reaction MoCl₅(NiPr₂)(g) + e⁻ → MoCl₄(NiPr₂)(g) + Cl⁻(g) by B2GP-PLYP-D3(BJ)//ωB97X-D3(BJ) (remark: not checked against measurements; spin-contaminated) -> thermochemical threshold energy at 0 K -2.56 eV
O vacancy with added H and F near the a-SiO₂/a-InGaZnO₄ interface, a-SiO₂ side of interface 1, d = 1.6 Å by HISS (remark: one site in one model; includes a wider rearrangement of the stack; not checked against measurements) -> passivation reaction energy (negative if exothermic) exchanging atoms with H2 molecules and F2 molecules (Fermi level at mid-gap of amorphous InGaZnO4) -5.79 eV, passivation reaction energy (negative if exothermic) from HF (Fermi level at mid-gap of amorphous InGaZnO4) -2.75 eV
substrate-free ZrO₂ film with a thickness of 12 cation layers, cut parallel to the (101) plane of the polar Pca21 crystal, bare slab, polar direction along c, face labels follow the polarization of the bulk-truncated structure by r2SCAN+rVV10 (remark: not checked against measurements; the film left that phase as it relaxed, and what it became depends on the search) -> excess stress per face along the cell's 5.06 Å edge (positive if tensile) -3.76 N/m, excess stress per face perpendicular to the cell's 5.06 Å edge (positive if tensile) 1.03 N/m
Co_3 cluster on TiN(111) with NH at 100% of the next-layer N sites, lowest-lying isomer found, unreacted with the support by r2SCAN+rVV10 (remark: this method missed its lab check; rests on an intact structure that is metastable against reacting with the surface; an idealized termination) -> binding energy per atom against free atoms (positive if bound) 3.37 eV
α-cristobalite SiO₂(101) terminated by 4.9 non-geminal single silanol groups per nm², reaction O-SiH2Me* + O3 → O-SiHMe(OOOH)* (oxidant's insertion; following O-H* + SiH3Me → O-SiH2Me* + H2; the grafted Si is bonded to one O of the surface), surface supercell of 1.63 nm² by r2SCAN+rVV10 (remark: not checked against measurements; one determinant describes ozone poorly) -> activation barrier (from the adsorbed state) 0.22 eV, transition-state energy (relative to the separated reactants) -0.16 eV, reverse barrier 3.56 eV, overall barrier (largest rise from any state to a later one) 0.22 eV
amorphous organosilicate dielectric (SiCOH) with a CH₂ bridge fraction of 0.25 (model composition Si₃₂C₁₆O₄₈H₃₂), reaction Si-C + CH3OH → Si-OCH3 + H-C of one molecule with one Si-C bond, before reaction, with the molecule sitting by one 1.85 Å bond taken as typical, where the attacked silicon bonds to 2 O and 2 C and the departing carbon to 2 H and 2 Si, making angles of 109°, 109° and 110° with the bond by r2SCAN+rVV10 (remark: the glass is a bond-switching model) -> Bader charge of the attacked Si 3.02 e, Bader charge of the leaving C -1.49 e, Bader charge of the molecule's O -1.19 e, Bader charge of the transferred H 0.63 e
Al (space group Fm3̄m, No. 225), Ge_Al at the 60° 1/2⟨110⟩ dislocation, b = 1/2⟨110⟩, line direction ⟨110⟩, slip plane (111), defect spacing of 8.5 Å along the line by GGA-PBEsol (remark: the same calculation in r2SCAN missed its lab check) -> binding energy to the dislocation (positive if they attract) 0.14 eV
(Be, Ge)-codoped GaN in the rocksalt structure (8.33% and 8.33% of cation sites, respectively), 0 GPa, Ga₄₀Be₄Ge₄N₄₈ quasirandom supercell, single configuration by r2SCAN+rVV10 -> effective coordination number of Ga 5.8, mean bond length of Ga 2.097 Å, effective coordination number of Ge 5.9, mean bond length of Ge 2.027 Å, effective coordination number of Be 3.0, mean bond length of Be 1.725 Å
normal Si–Si bond in the vicinity of the Si₀.₇₅Ge₀.₂₅(001)/SiO₂ interface (Si₀.₇₅Ge₀.₂₅ at the in-plane lattice constant of Si), 1.5 Å into the Si0.75Ge0.25 from interface 1, total charge 0, reaction: Si-Si + H2 → Si-H + H-Si by HSE (remark: one path at one site in one model; not checked against measurements) -> energy of the initial state relative to the neutral site alone and H2 in the gas 1.18 eV, energy of the transition state relative to the neutral site alone and H2 in the gas 2.30 eV, energy of the final state relative to the neutral site alone and H2 in the gas 0.86 eV
fluorine diffusing along a symmetric Σ3 (112)[11̄0] tilt boundary in FCC rhodium by GGA-PBEsol (remark: the same calculation in r2SCAN missed its lab check) -> segregation energy from its most stable site in bulk Rh (negative if bound) -1.03 eV
Si-N bond breaking by OH⁻(aq) in SiBN modeled as a SiF₃-NHBH₂ cluster, 3 additional explicit waters, etchant concentration 1 mol/L, associative mechanism, alternative to the lowest-energy path located by r2SCAN-D4/SMD//B3LYP-D4 (remark: this method missed its lab check; ωB97M-V's Si-N barriers are far below those from measured etch rates) -> Gibbs energy barrier at 25 °C (largest rise from the reactants or any minimum reached first) 83.5 kJ/mol
β-Si₃N₄(0001) with respective NH₂ and NH surface densities of 6.0 and 6.0 nm⁻², reaction Si-N-H* + Si2Cl6 → Si-N-Si(SiCl3)Cl2* + HCl (next cycle's ligand exchange; following N-H* + SiCl4 → N-SiCl3* + HCl and then N-SiCl3* + NH3 → N-SiCl2(NH2)* + HCl and then N-SiCl2(NH2)* + NH3 → N-SiCl(NH2)2* + HCl and then N-SiCl(NH2)2* + NH3 → N-Si(NH2)3* + HCl; the grafted Si is bonded to one NH of the surface; SiCl3 = trichlorosilyl), simulation cell of area 1.50 nm² by r2SCAN+rVV10 -> Si-N distance at the transition state (a bond that the reaction forms) 1.73 Å, N-H distance at the transition state (a bond that the reaction breaks) 1.45 Å, Si-Cl distance at the transition state (a bond that the reaction breaks) 3.67 Å, lower bound on the transition state's imaginary frequency 227 cm-1
Si, defect pair of substitutional S and a Cl interstitial, most stable geometry for each charge state by DD-r2SCAN -> relaxation volume (charge 0) 21.2 Å³, slope of the formation energy with tensile biaxial strain in the (001) plane (charge 0, minimum over orientations) -220 meV/%, slope of the formation energy with tensile biaxial strain in the (001) plane (charge 0, maximum over orientations) -58 meV/%, slope of the formation energy with tensile strain under uniaxial stress along [110] (charge 0, minimum over orientations) -163 meV/%, slope of the formation energy with tensile strain under uniaxial stress along [110] (charge 0, maximum over orientations) 30 meV/%
reaction Al(iPr-amd)I* → AlI* + iPr-amd* on Al-terminated Ni2Al3(10-11), iPr-amd: N,N'-diisopropylacetamidinate by optB88-vdW//rev-vdW-DF2 (remark: this method puts whole depositions too far uphill) -> reaction energy (each species adsorbed separately) -0.13 eV
single In adatom at an A step (with a square microfacet) of Re(0001) by transition-state theory on PBEsol with r2SCAN+rVV10's prefactor (remark: the same calculation in r2SCAN+rVV10 missed its lab check on barriers; the prefactor is assumed, and may be tenfold off) -> rate per path of descending the step by exchange (25 °C) 0.029 s⁻¹, rate per path of descending the step by exchange (100 °C) 16 s⁻¹, rate per path of descending the step by exchange (250 °C) 20000 s⁻¹, rate per path of descending the step by exchange (400 °C) 1.1e+06 s⁻¹
(101̄0)-oriented GaN whose outermost Ga atoms each carry one NH₂ and whose outermost N atoms each carry one H, surface Ga atom (bonded to 3 N, and to C of the adsorbate; 1.7 Å below the adsorbate-free surface's top heavy atom) beside reacted CO (turned into CH2NO (with NH2 from the slab, on Ga)), 1.01 nm⁻² coverage by r2SCAN ΔSCF on r2SCAN+rVV10 geometries (remark: its lab check passed, but had no case like this; its calibration, in a metal, may not carry over; other products may be lower) -> core-level Ga 2p3/2 binding energy (from the vacuum level of the adsorbate-free surface, calibrated to one measured line) 1121.12 eV
Ta-substituted SrZrO₃ perovskite (2 Ta replacing Zr, 1 Sr vacancy, 8-f.u. cell), most stable configuration found, fully relaxed, P1 symmetry, pseudocubic a ≤ b ≤ c by LDA (remark: not checked against measurements) -> lattice constant a 4.015 Å, lattice constant b 4.021 Å, lattice constant c 4.038 Å, volume per formula unit 65.19 Å³, mean bond angle at the anions that join octahedra 157.8 degrees, largest deviation of a cell angle from 90° 0.2 degrees
CrSi₂ (space group P6₂22, No. 180), C40 structure, uniaxial tension along [21̄1̄0], all other stress components relaxed by HSE06 on r2SCAN geometries (remark: on a coarse k-mesh that may miss the band edges) -> band gap (at r2SCAN's highest stress) 0.63 eV
V atom occupying an Mo site in amorphous Mo₂C, sample mean, one value per site by RPBE on r2SCAN geometries (remark: not checked against measurements; a learned potential made the glass; sites were chosen for an easy hop of the host's atom) -> binding energy to a neighbouring Mo vacancy (positive if they attract) -0.11 eV, barrier to hop into a neighbouring Mo vacancy 0.68 eV, activation energy of the vacancy hop relative to Mo's own (barrier difference less binding) -0.03 eV
Ru (space group P6₃/mmc, No. 194), S randomly substituted for Ru, defect-to-lattice-site ratio 6.2:100, frozen ions, orientationally averaged by LDA + Kubo-Greenwood on PBEsol geometries -> residual resistivity 48.5 μΩ cm, residual resistivity per defect concentration 7.8 μΩ cm per % of sites
amorphous InZnO_x (In/Zn = 1/3), Zn atom (bonded to 4 O; 2.13 Å from the defect) at an O vacancy with one H 2.5 Å away (charge -1; as H on metal; the missing O was bonded to 1 In and 3 Zn; the metals nearest to the vacant site are Zn at 1.5 Å, Zn at 1.7 Å, In at 2.1 Å, Zn at 2.1 Å and Zn at 3.1 Å) by r²SCAN (remark: such values missed their lab check; a learned potential made the glass; it may ionize in a larger cell; metals trap two of the electrons, and in HSE06 such forms are almost never as stable as charge +1) -> quadrupole coupling C_Q of ⁶⁷Zn 20.7 MHz, field-gradient asymmetry η 0.50
surface reaction SiF₂I_ads → SiFI_ads + F_ads on tetragonal MoSi₂(110) terminated by both Mo and Si atoms by harmonic transition-state theory on r2SCAN+rVV10//rev-vdW-DF2 (remark: the same calculation in rev-vdW-DF2 missed its lab check on barriers) -> log10 of the forward rate constant in s⁻¹ (200 °C) 1.5, log10 of the forward rate constant in s⁻¹ (300 °C) 3.4, log10 of the forward rate constant in s⁻¹ (400 °C) 4.8, log10 of the backward rate constant in s⁻¹ (300 °C, per site at unit coverages) 11.7
amorphous In2O3, O atom (bonded to 4 In at 2.14 to 2.27 Å), defect-free, quenched sample 6 by r²SCAN (remark: such values missed their lab check; a learned potential made the glass) -> quadrupole coupling C_Q of ¹⁷O -1.41 MHz, field-gradient asymmetry η 0.53
tetragonal perovskite BaTiO₃, substitutional Li on the Ti site by r²SCAN (remark: the perfect host is probably unstable at 0 K; this charge state isn't settled) -> Bader charge of the Li atom (defect charge 0) 0.89 e, Bader charge of the Li atom (defect charge -3) 0.91 e